First-principles data

## SrCa2Ga2Si2 (Immm)
r²SCAN results
G-modulus: 43 GPa
E: 101 GPa